First-principles data

Formula, Space group, Theory, "E_mix (ref. NbW3Se4Te4 and NbW3S4Te4, both Pm) [meV atom⁻¹]"
NbW3SeS3Te4, Pm, PBE+D3(BJ), -3.903